Relaxed structures from a DFT study of interstitial H near the interface of Si3N4 on the polar faces of Al0.25Ga0.75N

They can include metastable forms and reference structures, such as a clean host or a free molecule. Learned potentials proposed many of the starting structures, and made any amorphous part.

A periodic cell (Al20Ga55H22N146Si50, charge +1), relaxed in r2SCAN:
293
Lattice="11.4786 0 0 -0.4415 11.4701 0 -0.3003 -0.2072 23.7841" pbc="T T T"
H 7.371 10.409 0.022
N 10.217 1.208 0.461
N 0.04 6.631 0.618
N 9.183 4.419 0.681
N 6.998 1.982 0.768
N 3.844 2.734 0.84
N 0.76 3.544 0.838
N 6.096 5.032 0.753
N 10.596 9.691 0.83
N 1.669 0.439 0.948
N 3.113 5.832 0.924
N 8.321 7.386 0.915
N 5.266 8.069 0.902
N 2.166 8.934 0.853
N 4.4 11.162 0.903
N 7.516 10.446 1.019
Ga 8.757 2.517 1.237
Al 9.297 10.981 1.334
Al 0.427 1.697 1.352
Ga 5.705 3.203 1.411
Ga 10.955 4.878 1.43
Ga 7.844 5.587 1.443
Al 4.775 6.289 1.442
Ga 1.813 7.079 1.394
Ga 10.151 7.876 1.367
Al 0.87 10.209 1.423
Ga 3.363 0.94 1.497
Ga 2.586 4.133 1.463
Ga 7.012 8.652 1.538
Ga 3.933 9.35 1.507
Ga 6.653 0.318 1.555
N 8.799 2.527 3.243
N 9.252 10.951 3.243
N 0.372 1.769 3.266
N 10.974 4.853 3.329
N 10.114 7.859 3.31
N 0.88 10.094 3.328
N 6.568 0.226 3.446
N 3.505 0.975 3.416
N 5.678 3.332 3.357
N 2.589 4.075 3.402
N 7.834 5.56 3.361
N 4.836 6.345 3.361
N 1.752 7.13 3.378
N 6.965 8.631 3.444
N 3.918 9.342 3.424
Ga 1.691 0.46 3.941
Ga 10.113 1.259 3.948
Al 3.056 5.846 3.935
Ga 10.57 9.663 3.945
Ga 7.019 2.046 3.975
Ga 3.915 2.778 4.006
Ga 0.818 3.529 3.974
Ga 9.21 4.298 3.957
Al 6.098 5.074 3.974
Ga -0.019 6.621 3.999
Ga 8.342 7.353 3.983
Al 5.234 8.093 4.015
Al 2.154 8.873 4.004
Ga 7.493 10.434 4.005
Ga 4.36 11.158 4.057
N 3.007 5.853 5.85
N 1.7 0.47 5.899
N 10.104 1.238 5.894
N 6.997 1.973 5.923
N 3.904 2.764 5.936
N 0.784 3.551 5.921
N 9.257 4.307 5.9
N 6.112 5.052 5.853
N -0.023 6.567 5.942
N 8.341 7.367 5.912
N 5.201 8.139 5.889
N 2.175 8.863 5.898
N 10.547 9.661 5.888
N 7.437 10.46 5.939
N 4.378 11.139 5.995
Al 6.557 0.221 6.542
Ga 8.773 2.509 6.526
Ga 5.675 3.274 6.546
Ga 2.575 4.062 6.53
Al 10.988 4.809 6.521
Ga 7.878 5.564 6.499
Ga 4.782 6.329 6.519
Al 1.728 7.105 6.492
Ga 10.12 7.881 6.534
Ga 6.984 8.647 6.514
Al 3.903 9.373 6.528
Ga 3.46 0.975 6.57
Ga 0.391 1.747 6.566
Ga 0.842 10.153 6.558
Ga 9.225 10.925 6.553
N 6.538 0.218 8.438
N 10.991 4.792 8.412
N 7.825 5.556 8.428
N 1.727 7.099 8.375
N 6.945 8.628 8.449
N 3.925 9.332 8.411
N 3.424 1.005 8.524
N 0.418 1.702 8.529
N 8.759 2.503 8.459
N 5.632 3.288 8.494
N 2.611 4.009 8.483
N 4.829 6.318 8.471
N 10.105 7.915 8.47
N 0.85 10.196 8.523
N 9.214 10.918 8.496
Ga 9.198 4.315 9.025
Ga -0.04 6.605 9.018
Ga 8.314 7.361 9.01
Al 5.222 8.092 9.028
Ga 10.089 1.237 9.112
Ga 6.98 1.999 9.095
Al 3.9 2.759 9.1
Ga 0.84 3.518 9.128
Al 6.106 5.036 9.05
Ga 3.021 5.818 9.082
Ga 2.156 8.859 9.106
Ga 7.429 10.41 9.084
Ga 4.31 11.136 9.064
Al 1.721 0.458 9.169
Ga 10.561 9.696 9.186
N 9.182 4.309 10.943
N 6.12 5 10.939
N -0.028 6.639 10.936
N 8.332 7.379 10.914
N 5.203 8.085 10.91
N 3.901 2.76 10.994
N 2.957 5.838 11.024
N 7.423 10.408 11.04
N 4.254 11.048 11.001
N 1.688 0.456 11.094
N 10.063 1.292 11.051
N 7.03 1.974 11.063
N 0.809 3.489 11.121
N 2.175 8.802 11.065
N 10.553 9.756 11.198
Ga 10.956 4.861 11.506
Ga 4.773 6.271 11.545
Ga 6.456 0.161 11.586
Al 0.345 1.702 11.647
Al 8.777 2.574 11.567
Ga 5.665 3.229 11.627
Ga 7.851 5.619 11.571
Ga 10.086 7.903 11.58
Ga 6.973 8.595 11.555
Al 3.92 9.265 11.597
Ga 3.477 0.97 11.703
Al 1.66 7.067 11.653
Ga 9.121 11.021 11.749
Ga 2.595 4.051 11.755
Ga 0.939 10.113 11.846
H 0.21 1.49 13.222
H 3.767 1.144 13.292
N 6.059 -0.02 13.414
N 8.919 2.935 13.373
N 10.767 5.189 13.424
N 4.98 6.104 13.443
N 6.96 8.281 13.441
N 8.051 5.766 13.488
N 1.372 7.147 13.519
N 9.966 7.819 13.468
N 4.043 8.685 13.54
N 2.94 4.238 13.624
N 5.557 3.138 13.716
N 8.985 -0.012 13.788
H -0.042 4.526 13.847
N 1.57 9.831 13.776
H 6.527 3.381 13.948
Si 9.122 4.557 13.915
H 4.245 9.622 13.931
Si 8.374 7.41 13.988
Si 5.471 7.611 14.029
Si -0.242 6.831 14.063
H 0.392 2.63 14.245
Si 4.533 4.645 14.189
Si 2.367 8.333 14.281
H 9.287 10.966 14.338
Si 5.552 1.327 14.419
Si 8.792 1.708 14.543
Si 6.923 11.173 14.475
N 0.512 3.359 14.965
N 7.214 1.376 15.128
Si 2.145 3.856 15.069
Si 0.878 10.61 15.055
N 1.496 0.811 15.353
N 10.649 10.634 15.489
N 9.169 4.296 15.583
N 3.345 2.732 15.711
N 5.677 7.647 15.742
N 8.443 7.845 15.7
N 4.616 0.453 15.766
N 10.046 1.8 15.754
N -0.432 6.741 15.8
N 6.571 10.179 15.795
N 4.674 4.84 15.923
Si 10.572 3.412 15.991
N 2.79 8.015 15.973
Si -0.134 0.789 16.097
Si 2.987 1.172 16.14
H 9.01 5.083 16.197
N 1.922 5.211 16.164
Si 7.019 8.585 16.283
Si 9.788 7.541 16.711
Si 4.355 7.908 16.727
N 1.276 10.022 16.674
Si 4.507 3.366 16.827
Si 5.227 10.853 16.757
H 6.376 2.071 16.928
Si 0.444 5.651 16.88
Si 3.387 5.405 17.007
Si -0.371 10.173 17.098
N 11.051 4.149 17.433
Si 2.49 9.154 17.381
N 4.222 9.554 17.361
N 5.651 2.379 17.584
H 6.809 6.038 17.729
N -0.156 0.288 17.831
N 2.526 1.361 17.789
N 10.319 8.873 17.753
N 9.402 6.423 17.941
N 4.037 6.68 17.925
N 6.753 0.117 18.049
N 7.071 8.771 18.002
H 1.838 0.696 18.113
N 3.457 4.042 18.062
H 0.996 7.525 18.138
N 0.625 6.596 18.295
H 8.782 2.146 18.442
Si 7.948 5.983 18.663
Si 7.311 10.372 18.725
Si 2.663 2.746 18.78
Si 10.077 3.886 18.899
Si 5.825 1.29 19.01
N 9.65 2.199 18.973
N 1.953 8.824 19.025
Si 10.347 0.665 19.246
N 8.373 4.416 19.208
Si 10.639 6.522 19.177
N 8.934 10.662 19.309
Si 10.071 9.278 19.434
Si 4.296 6.263 19.628
Si 6.531 8.124 19.561
N 3.905 2.243 19.88
N 1.38 3.102 19.886
N 10.967 4.999 19.903
N 4.45 11.287 19.862
N 5.443 4.88 20
N 7.543 6.881 20.108
N 4.92 7.886 20.09
N 9.996 7.755 20.173
N 6.599 9.751 20.178
Si 1.591 10.092 20.189
N 6.415 2.439 20.25
Si 7.134 4.01 20.294
N -0.105 9.953 20.337
N 2.132 0.326 20.411
N 2.653 6.079 20.356
Si 1.148 4.781 20.486
Si 3.757 0.734 20.634
Si 4.915 3.356 20.597
Si 4.679 9.643 20.632
Si 2.153 7.735 20.657
Si 1.113 1.633 20.922
H -0.446 10.733 20.909
N 10.978 0.962 20.983
Si 8.755 7.379 21.306
N 2.874 9.318 21.254
H 0.192 8.37 21.665
Si 7.282 10.085 21.736
N 0.748 7.518 21.753
N 8.357 0.28 21.997
N 7.357 4.314 22.032
N 8.255 8.772 22.141
H 7.545 0.882 22.168
N 0.774 4.885 22.202
N 9.568 6.05 22.243
N 4.04 0.901 22.331
N 4.507 3.605 22.25
N 5.461 10.093 22.255
Si 9.809 1.268 22.372
N 1.667 2.312 22.413
N 10.118 3.056 22.374
H 5.441 6.116 22.365
Si -0.161 6.281 22.612
Si 8.968 4.421 22.693
Si 5.766 4.739 22.785
Si 3.393 2.425 22.918
Si 0.372 3.391 22.901
Si 4.363 11.072 23.035
H 1.923 8.713 23.613
H 10.237 9.459 23.591
H 7.98 7.323 23.686
H 4.988 7.924 23.666

A periodic cell (Al20Ga55H22N146Si50, net moment 1 μB), relaxed in r2SCAN:
293
Lattice="11.4786 0 0 -0.4415 11.4701 0 -0.3003 -0.2072 23.7841" pbc="T T T"
H 7.343 10.479 0.033
N 10.23 1.22 0.475
N 0.046 6.644 0.608
N 9.197 4.442 0.684
N 6.099 5.058 0.749
N 7.039 2.037 0.799
N 0.767 3.555 0.842
N 10.603 9.711 0.837
N 3.857 2.751 0.853
N 3.117 5.849 0.936
N 8.325 7.412 0.916
N 5.266 8.093 0.918
N 2.164 8.947 0.879
N 1.692 0.457 0.987
N 7.518 10.479 1.027
N 4.448 11.22 0.997
Ga 8.783 2.545 1.254
Al 9.298 11.001 1.336
Al 0.441 1.709 1.36
Ga 5.719 3.225 1.412
Ga 10.967 4.896 1.425
Ga 7.849 5.61 1.433
Al 4.781 6.315 1.44
Ga 1.818 7.098 1.391
Ga 10.157 7.893 1.358
Al 0.88 10.227 1.436
Ga 6.642 0.365 1.536
Ga 3.402 0.95 1.518
Ga 2.599 4.141 1.456
Ga 7.012 8.685 1.533
Ga 3.94 9.404 1.516
N 9.263 10.967 3.249
N 0.378 1.786 3.277
N 8.819 2.549 3.264
N 10.984 4.872 3.329
N 10.121 7.874 3.308
N 0.885 10.108 3.343
N 3.511 0.997 3.445
N 5.685 3.353 3.367
N 2.595 4.092 3.404
N 7.842 5.578 3.359
N 4.844 6.362 3.365
N 1.758 7.145 3.383
N 6.972 8.652 3.446
N 3.923 9.357 3.446
N 6.589 0.253 3.457
Ga 1.7 0.477 3.939
Al 3.063 5.862 3.928
Ga 10.575 9.677 3.945
Ga 10.122 1.274 3.954
Ga 7.031 2.065 3.972
Ga 3.924 2.798 4.009
Ga 0.826 3.546 3.972
Ga 9.22 4.32 3.958
Al 6.105 5.092 3.972
Ga -0.012 6.638 3.997
Ga 8.346 7.373 3.975
Al 5.24 8.111 4.013
Al 2.163 8.889 4.007
Ga 7.498 10.457 4
Ga 4.38 11.179 4.052
N 3.013 5.866 5.85
N 1.704 0.482 5.906
N 10.11 1.25 5.903
N 7.004 1.991 5.929
N 3.91 2.781 5.944
N 0.789 3.565 5.924
N 9.263 4.323 5.904
N 6.119 5.068 5.856
N -0.018 6.579 5.944
N 8.347 7.38 5.911
N 5.209 8.15 5.893
N 2.178 8.874 5.905
N 10.552 9.672 5.891
N 7.444 10.472 5.944
N 4.386 11.153 6.001
Al 6.564 0.235 6.537
Ga 8.778 2.523 6.524
Ga 5.682 3.288 6.545
Ga 2.58 4.076 6.527
Al 10.994 4.822 6.52
Ga 7.884 5.579 6.496
Ga 4.787 6.342 6.515
Al 1.734 7.116 6.489
Ga 10.124 7.893 6.53
Ga 6.99 8.66 6.51
Al 3.909 9.386 6.522
Ga 3.467 0.987 6.563
Ga 0.397 1.759 6.564
Ga 0.846 10.165 6.555
Ga 9.229 10.936 6.553
N 6.543 0.227 8.438
N 10.994 4.8 8.413
N 7.828 5.565 8.428
N 1.729 7.106 8.374
N 6.948 8.636 8.449
N 3.929 9.34 8.409
N 3.427 1.014 8.523
N 0.421 1.711 8.53
N 8.763 2.512 8.46
N 5.636 3.297 8.496
N 2.614 4.018 8.484
N 4.832 6.326 8.471
N 10.108 7.923 8.469
N 0.852 10.204 8.523
N 9.217 10.926 8.498
Ga 9.2 4.323 9.022
Al 6.109 5.044 9.049
Ga -0.038 6.613 9.014
Ga 8.316 7.369 9.008
Al 5.225 8.099 9.024
Ga 10.092 1.245 9.109
Ga 6.983 2.007 9.092
Al 3.903 2.766 9.097
Ga 0.843 3.527 9.126
Ga 3.024 5.826 9.08
Ga 2.16 8.867 9.099
Ga 7.431 10.417 9.081
Ga 4.313 11.145 9.057
Al 1.724 0.466 9.164
Ga 10.563 9.704 9.184
N 9.182 4.312 10.941
N 6.121 5.004 10.938
N -0.03 6.643 10.932
N 8.332 7.383 10.912
N 5.203 8.087 10.907
N 10.062 1.295 11.049
N 3.901 2.764 10.992
N 2.957 5.842 11.023
N 7.423 10.411 11.039
N 4.255 11.051 10.996
N 1.688 0.461 11.088
N 7.03 1.978 11.061
N 0.809 3.493 11.12
N 2.176 8.804 11.058
N 10.553 9.76 11.196
Ga 10.956 4.864 11.503
Ga 4.773 6.273 11.545
Ga 6.457 0.164 11.585
Al 0.345 1.705 11.641
Al 8.776 2.576 11.564
Ga 5.665 3.232 11.626
Ga 7.852 5.622 11.569
Al 1.658 7.071 11.646
Ga 10.085 7.907 11.579
Ga 6.972 8.597 11.553
Al 3.921 9.268 11.592
Ga 3.477 0.973 11.698
Ga 2.595 4.054 11.754
Ga 0.94 10.116 11.838
Ga 9.12 11.025 11.75
H 0.209 1.487 13.214
H 3.757 1.14 13.286
N 6.058 -0.024 13.411
N 8.916 2.933 13.369
N 10.763 5.187 13.419
N 4.976 6.1 13.443
N 6.956 8.276 13.437
N 8.048 5.763 13.484
N 1.365 7.148 13.51
N 9.962 7.817 13.466
N 4.041 8.685 13.532
N 2.938 4.234 13.622
N 5.555 3.134 13.713
N 8.982 -0.015 13.784
H -0.046 4.524 13.845
N 1.566 9.833 13.757
H 6.525 3.375 13.947
Si 9.119 4.554 13.913
H 4.242 9.619 13.928
Si 8.369 7.407 13.988
Si 5.468 7.608 14.029
Si -0.247 6.827 14.06
H 0.386 2.626 14.237
Si 4.53 4.639 14.19
Si 2.363 8.333 14.271
H 9.285 10.966 14.339
Si 5.549 1.32 14.422
Si 8.788 1.704 14.54
Si 6.92 11.167 14.476
N 0.505 3.358 14.953
Si 0.864 10.614 15.031
N 7.212 1.371 15.125
Si 2.141 3.845 15.066
N 1.486 0.813 15.341
N 10.636 10.634 15.473
N 9.165 4.291 15.579
N 10.043 1.795 15.746
N 3.34 2.718 15.703
N 5.673 7.64 15.739
N 8.436 7.835 15.698
N 4.612 0.442 15.758
N -0.438 6.728 15.793
N 6.568 10.172 15.793
N 4.671 4.821 15.922
Si 10.569 3.405 15.987
N 2.784 8.002 15.953
Si -0.14 0.783 16.098
Si 2.98 1.159 16.134
H 9.007 5.075 16.198
N 1.919 5.198 16.162
Si 7.014 8.578 16.288
N 1.266 10.015 16.631
Si 9.782 7.527 16.71
Si 4.346 7.893 16.723
Si 4.505 3.345 16.825
Si 5.221 10.843 16.764
Si 0.44 5.639 16.878
H 6.38 2.056 16.951
Si 3.382 5.38 17.011
Si -0.375 10.159 17.081
Si 2.474 9.144 17.346
N 4.208 9.542 17.341
N 11.05 4.135 17.427
N 5.641 2.36 17.588
H 6.808 6.015 17.725
N 10.308 8.864 17.736
N -0.157 0.273 17.822
N 2.527 1.339 17.783
N 9.397 6.405 17.935
N 4.03 6.66 17.915
N 7.065 8.762 18.002
N 6.729 0.101 18.058
H 1.856 0.663 18.12
N 3.453 4.013 18.059
H 0.97 7.526 18.131
N 0.61 6.589 18.284
H 8.751 2.13 18.51
Si 7.944 5.963 18.662
Si 7.295 10.362 18.74
Si 2.679 2.71 18.792
Si 10.077 3.868 18.897
N 1.89 8.806 18.948
Si 5.781 1.268 19.036
N 9.658 2.183 18.97
N 8.375 4.398 19.206
Si 10.634 6.504 19.177
Si 10.349 0.646 19.25
N 8.927 10.653 19.3
Si 10.06 9.267 19.422
Si 4.301 6.238 19.621
Si 6.529 8.105 19.564
N 3.938 2.196 19.871
N 1.399 3.073 19.897
N 10.976 4.978 19.896
N 4.438 11.253 19.876
N 5.442 4.855 19.991
N 7.543 6.859 20.102
N 4.924 7.848 20.078
Si 1.593 10.066 20.145
N 9.983 7.744 20.16
N 6.599 9.726 20.186
N 6.424 2.424 20.252
Si 7.136 3.991 20.296
N 2.642 6.042 20.326
N -0.107 9.941 20.309
N 2.142 0.299 20.422
Si 1.157 4.753 20.484
Si 4.923 3.332 20.607
Si 2.13 7.695 20.606
Si 3.772 0.704 20.698
Si 4.672 9.606 20.66
Si 1.121 1.6 20.941
H -0.442 10.704 20.905
N 10.977 0.943 20.989
N 2.856 9.238 21.15
Si 8.746 7.369 21.307
H 0.191 8.348 21.636
N 0.736 7.489 21.714
Si 7.222 10.056 21.774
N 8.346 0.259 22.027
N 7.358 4.312 22.032
N 8.234 8.745 22.149
N 0.776 4.87 22.199
N 9.572 6.039 22.234
H 7.538 0.84 22.279
N 4.502 3.609 22.25
N 5.43 10.05 22.276
N 4.075 0.891 22.369
Si 9.799 1.256 22.378
N 1.667 2.292 22.427
N 10.116 3.046 22.378
H 5.444 6.118 22.35
Si -0.161 6.269 22.6
Si 8.97 4.415 22.692
Si 5.763 4.743 22.78
Si 3.423 2.387 22.929
Si 0.377 3.376 22.902
Si 4.08 10.814 23.058
H 1.954 8.76 23.642
H 10.251 9.482 23.597
H 7.981 7.368 23.688
H 4.983 7.976 23.683

A periodic cell (Al20Ga55H22N146Si50, net moment 1 μB), relaxed in r2SCAN:
293
Lattice="11.4786 0 0 -0.4415 11.4701 0 -0.3003 -0.2072 23.7841" pbc="T T T"
H 7.305 10.379 0.053
N 0.023 6.627 0.544
N 10.08 1.237 0.72
N 9.155 4.403 0.695
N 6.946 1.993 0.817
N 3.805 2.719 0.822
N 0.739 3.506 0.835
N 6.065 5.029 0.77
N 4.277 11.084 0.778
N 3.076 5.807 0.947
N 8.279 7.373 0.923
N 5.214 8.046 0.915
N 2.09 8.907 0.855
N 10.517 9.704 0.863
N 1.599 0.43 0.986
N 7.437 10.428 1.051
Ga 8.698 2.483 1.311
Ga 10.113 7.869 1.335
Ga 6.508 0.289 1.446
Ga 3.327 0.903 1.442
Al 0.341 1.675 1.394
Ga 5.651 3.194 1.413
Ga 10.933 4.849 1.402
Ga 7.819 5.571 1.446
Ga 1.769 7.052 1.384
Al 0.801 10.2 1.433
Al 9.205 10.994 1.41
Ga 2.548 4.094 1.451
Al 4.739 6.272 1.452
Ga 6.959 8.636 1.548
Ga 3.873 9.338 1.5
N 0.336 1.761 3.315
N 8.743 2.531 3.323
N 10.943 4.843 3.318
N 10.083 7.841 3.3
N 0.836 10.077 3.345
N 9.196 10.926 3.311
N 6.501 0.21 3.396
N 3.47 0.96 3.392
N 5.629 3.33 3.372
N 2.552 4.06 3.405
N 7.802 5.553 3.373
N 4.801 6.332 3.375
N 1.715 7.114 3.379
N 3.873 9.324 3.427
N 6.922 8.613 3.46
Ga 1.662 0.45 3.927
Al 3.021 5.829 3.925
Ga 10.067 1.252 3.964
Ga 6.962 2.021 3.957
Ga 3.875 2.759 3.995
Ga 0.785 3.521 3.979
Ga 9.177 4.296 3.971
Al 6.066 5.062 3.978
Ga -0.055 6.606 3.992
Ga 8.31 7.346 3.978
Al 5.193 8.08 4.016
Al 2.115 8.858 4.003
Ga 10.526 9.644 3.955
Ga 7.423 10.432 3.996
Ga 4.318 11.148 4.043
N 1.679 0.46 5.906
N 10.08 1.231 5.921
N 6.963 1.959 5.928
N 3.876 2.753 5.94
N 0.76 3.548 5.937
N 9.238 4.31 5.922
N 6.091 5.047 5.866
N 2.983 5.844 5.854
N -0.046 6.559 5.948
N 8.32 7.363 5.918
N 5.174 8.131 5.899
N 2.149 8.852 5.907
N 10.524 9.648 5.906
N 7.399 10.455 5.946
N 4.349 11.13 5.997
Al 6.526 0.214 6.543
Ga 8.743 2.504 6.519
Ga 5.649 3.264 6.54
Ga 2.553 4.054 6.528
Al 10.969 4.805 6.531
Ga 7.857 5.563 6.502
Ga 4.758 6.322 6.518
Al 1.706 7.096 6.492
Ga 10.099 7.871 6.538
Ga 6.96 8.642 6.509
Al 3.877 9.366 6.527
Ga 9.195 10.917 6.548
Ga 3.436 0.965 6.568
Ga 0.37 1.739 6.564
Ga 0.819 10.147 6.557
N 6.524 0.214 8.446
N 10.984 4.792 8.429
N 7.816 5.556 8.44
N 1.717 7.095 8.384
N 3.913 9.329 8.419
N 3.413 1.002 8.534
N 0.411 1.7 8.54
N 8.747 2.505 8.465
N 5.619 3.287 8.5
N 2.602 4.008 8.491
N 4.818 6.317 8.48
N 10.098 7.908 8.483
N 6.937 8.622 8.455
N 0.841 10.192 8.535
N 9.204 10.914 8.502
Ga 9.19 4.315 9.027
Al 6.098 5.034 9.05
Ga -0.045 6.603 9.029
Ga 8.307 7.359 9.017
Al 5.214 8.091 9.029
Ga 10.079 1.236 9.107
Ga 6.97 1.998 9.089
Al 3.89 2.757 9.103
Ga 0.834 3.517 9.133
Ga 3.013 5.815 9.087
Ga 2.147 8.855 9.111
Ga 7.419 10.407 9.079
Ga 4.298 11.134 9.066
Al 1.712 0.455 9.175
Ga 10.552 9.692 9.187
N 6.127 5.002 10.944
N 8.343 7.38 10.928
N 5.21 8.089 10.916
N 3.9 2.763 11.004
N 9.191 4.317 10.952
N 2.964 5.842 11.036
N -0.017 6.643 10.955
N 7.429 10.409 11.04
N 4.257 11.048 11.008
N 1.689 0.457 11.109
N 10.066 1.296 11.053
N 7.035 1.977 11.062
N 0.815 3.496 11.136
N 2.181 8.801 11.08
N 10.559 9.754 11.211
Ga 10.964 4.867 11.519
Ga 4.782 6.275 11.547
Ga 6.464 0.162 11.579
Al 8.781 2.579 11.564
Ga 5.669 3.229 11.621
Ga 7.857 5.62 11.58
Ga 10.098 7.902 11.596
Ga 6.983 8.598 11.557
Al 3.928 9.267 11.605
Ga 3.482 0.97 11.71
Al 0.346 1.71 11.653
Al 1.672 7.068 11.672
Ga 9.129 11.024 11.743
Ga 2.603 4.058 11.77
Ga 0.946 10.113 11.857
H 0.214 1.525 13.232
H 3.787 1.141 13.295
N 6.091 -0.018 13.41
N 8.934 2.947 13.37
N 5.016 6.114 13.443
N 6.989 8.288 13.448
N 10.795 5.199 13.454
N 8.077 5.772 13.501
N 10 7.816 13.496
N 2.966 4.274 13.642
N 1.406 7.139 13.552
N 4.072 8.685 13.557
N 5.586 3.142 13.71
N 9.021 -0.013 13.781
N 1.611 9.815 13.797
H 6.561 3.384 13.925
H -0.009 4.534 13.859
Si 9.146 4.561 13.927
H 4.271 9.623 13.944
Si 8.4 7.416 13.996
Si 5.502 7.618 14.037
Si -0.206 6.84 14.101
Si 4.573 4.655 14.189
H 0.458 2.657 14.262
Si 2.404 8.331 14.31
H 9.325 10.962 14.323
Si 5.592 1.329 14.417
Si 8.833 1.71 14.532
Si 6.957 11.174 14.468
N 0.572 3.375 14.994
N 7.258 1.378 15.115
Si 2.198 3.881 15.099
Si 0.931 10.587 15.082
N 1.557 0.791 15.331
N 10.702 10.619 15.476
N 9.207 4.303 15.597
N 10.108 1.818 15.709
N 3.399 2.736 15.69
N 8.467 7.86 15.708
N 4.67 0.457 15.762
N 5.702 7.655 15.751
N 6.603 10.181 15.785
N 4.731 4.843 15.918
N -0.371 6.793 15.87
Si 10.62 3.428 15.998
N 2.821 8.042 16.012
Si -0.081 0.794 16.058
Si 3.041 1.175 16.12
H 9.05 5.096 16.204
N 1.973 5.241 16.231
Si 7.041 8.596 16.296
Si 9.794 7.586 16.737
Si 4.39 7.927 16.746
N 1.303 10.014 16.742
Si 4.578 3.35 16.811
Si 5.293 10.88 16.777
H 6.46 2.065 16.91
Si 0.493 5.679 16.928
Si 3.475 5.396 17.032
Si -0.357 10.211 17.113
N -0.388 4.21 17.431
Si 2.554 9.195 17.445
N 4.27 9.58 17.383
N 5.735 2.379 17.561
H 6.832 6.026 17.683
N -0.134 0.328 17.769
N 2.596 1.364 17.758
N 10.36 8.901 17.788
N 9.41 6.443 17.944
N 4.077 6.699 17.945
H 0.544 7.726 17.937
N 6.855 0.131 18.029
N 3.54 4.014 18.031
N 7.097 8.775 18.008
H 2.027 0.64 18.169
H 8.712 2.2 18.41
N 0.617 6.818 18.4
Si 7.933 5.996 18.657
Si 7.384 10.377 18.737
N 9.637 2.237 18.827
Si 2.734 2.736 18.764
Si 10.083 3.899 18.877
Si 5.908 1.296 19.011
Si 10.384 0.738 19.177
N 8.403 4.458 19.233
Si 10.54 6.53 19.249
N 2.105 8.84 19.192
N 9.003 10.699 19.291
Si 10.122 9.337 19.502
Si 6.527 8.141 19.578
Si 4.321 6.277 19.662
N 5.013 -0.086 19.816
N 1.399 3.067 19.801
N 3.925 2.264 19.893
N -0.45 5.012 19.854
Si 1.675 7.299 19.923
N 5.454 4.904 20.008
N 2.587 5.868 20.133
N 7.517 6.871 20.098
N 4.915 7.926 20.118
N 6.452 2.48 20.231
N 9.914 7.8 20.181
N 6.68 9.758 20.188
N 2.19 0.333 20.32
Si 7.151 4.043 20.318
Si 1.727 10.092 20.437
Si 1.185 4.647 20.49
N -0.017 9.918 20.455
Si 3.812 0.733 20.641
Si 4.934 3.366 20.606
Si 4.807 9.742 20.669
N 11.038 1.006 20.765
Si 1.144 1.609 20.831
H -0.363 10.804 20.875
Si 8.705 7.361 21.342
N 0.719 7.372 21.446
H 0.182 8.242 21.411
N 3.141 9.871 21.527
Si 7.284 10.084 21.809
N 7.347 4.325 22.05
N 8.436 0.219 22.076
N 4.498 3.644 22.245
N 0.77 4.803 22.181
N 9.562 5.996 22.189
N 8.202 8.712 22.201
H 7.646 0.838 22.287
N 4.086 0.945 22.318
N 1.674 2.284 22.349
N 5.535 10.138 22.271
N 10.112 2.992 22.396
H 5.462 6.134 22.388
Si 9.96 1.121 22.481
Si -0.166 6.211 22.526
Si 8.964 4.354 22.707
Si 5.755 4.746 22.804
Si 4.053 10.829 22.817
Si 3.406 2.406 22.886
Si 0.348 3.295 22.888
H 1.864 8.688 23.618
H 10.155 9.518 23.623
H 7.92 7.338 23.697
H 4.948 7.901 23.678
